Simulation summary

1. Cr3+-activated Rb₂NaScCl₆: VASP and PySCF (embedded CASSCF) ²E_g energy level 2.372 eV, position of the ⁴T_2g absorption band 1.509 eV, optical emission energy 1.202 eV
2. Cr3+-doped K₂NaGaF₆ compressed to 1.1 GPa: embedded-cluster CASCI(3,5) on r2SCAN orbitals ²E_g energy level 1.964 eV, position of the ⁴T_2g absorption band 1.829 eV, optical emission energy 1.506 eV
3. Cr3+-doped Rb₂NaAlF₆ compressed to 3.2 GPa: embedded-cluster CASCI(3,5) on r2SCAN orbitals ²E_g energy level 1.966 eV, position of the ⁴T_2g absorption band 1.830 eV, optical emission energy 1.512 eV
4. Cr3+-activated Cs₂NaScCl₆: our DFT code and PySCF (cRPA) ²E_g energy level 1.248 eV, position of the ⁴T_2g absorption band 1.028 eV, optical emission energy 0.852 eV
5. Rb₂SnF₆:Mn4+ (P = 8 GPa): embedded-cluster CASCI(3,5) on r2SCAN orbitals ²E_g energy level 1.825 eV, energy difference between the ⁴T_2 absorption and emission maxima 0.387 eV, optical emission energy 1.825 eV
6. Cr3+-doped Rb₂KGaF₆ compressed to 2 GPa: our DFT code and PySCF (periodic CASCI) ²E_g energy level 1.966 eV, position of the ⁴T_2g absorption band 1.893 eV, optical emission energy 1.498 eV
7. Cr3+-doped K₂NaAlF₆ compressed to 8 GPa: VASP and PySCF (embedded CASSCF) ²E_g energy level 2.440 eV, energy difference between the ⁴T_2 absorption and emission maxima 0.272 eV, optical emission energy 1.840 eV
8. Cr3+-doped Rb₂LiGaF₆ compressed to 1 GPa: embedded-cluster CASCI(3,5) on r2SCAN orbitals ²E_g energy level 1.959 eV, position of the ⁴T_2g absorption band 1.722 eV, optical emission energy 1.366 eV